β-Si3N4 (P63/m), C on Si's site next to P on Si's site, charge 0, C1 symmetry, local vibrational mode: the 3rd highest of 4, mostly of atoms other than the defect's P and C, in a phonon gap
functional: HSE06 at r²SCAN's lattice
remark: its lab check passed, but had no case like this
harmonic vibrational wavenumber: 821 cm⁻¹

H/Si(100)-(2×1) at 1 ML coverage (one H on each dimerized Si), band of the N-C stretch of CH3 bonded to N (mixed with the C-C stretch of CH3 bonded to C; 2 modes per cell) at the reacting site after the step Si-H* + Hf(NEtMe)4 → Si-Hf(NEtMe)3* + HNEtMe, 1.2 nm² cell
functional: rev-vdW-DF2
remark: the product may have lower forms
harmonic band position averaged over modes with intensities as weights: 960 cm⁻¹